Simulation summary

When KNaGe2H6 in Pm is calculated with r2SCAN (remark: without LO-TO splitting), the highest zone-center phonon frequency is 1828 cm-1. When cubic Al1 Cu1 Pd1 Rh1 in F-43m ((111) biaxial strain, ε = +1%) is calculated with PBEsol (remark: without LO-TO splitting), the highest zone-center phonon frequency is 298 cm-1. We ran r2SCAN on TiSi2C3 in P63mc (+2% uniaxial strain along [0001]) (remark: without LO-TO splitting) and found that its highest zone-center phonon frequency is 845 cm-1. We ran PBEsol on rhombohedral ordered Hg0.2Mg0.8S0.2Te0.8 in R3m (remark: without LO-TO splitting) and found that its highest zone-center phonon frequency is 355 cm-1. We ran r2SCAN on post-perovskite calcium stannate (+1% axial strain in the [100] direction) (remark: without LO-TO splitting) and found that its highest zone-center phonon frequency is 693 cm-1. We ran r2SCAN on trigonal ordered Ga0.75Al0.25As0.5Sb0.5 in P3m1 ((11-20) biaxial strain, ε = -2%) (remark: without LO-TO splitting) and found that its highest zone-center phonon frequency is 368 cm-1. We ran r2SCAN on tetragonal Cr5 W3 in P4/mmm (remark: without LO-TO splitting) and found that its highest zone-center phonon frequency is 343 cm-1. When trigonal C1 La1 N2 O2 Y1 in P3m1 is calculated with r2SCAN (remark: without LO-TO splitting), the highest zone-center phonon frequency is 2113 cm-1.